Formula & Symmetry & Functional & Remark & top zone-centre optical mode [1/cm] \\
\hline
rhombohedral La2 N1 P1 & #166 & PET-MAD-S 1.6 (machine-learned potential) & without LO-TO splitting & 347 \\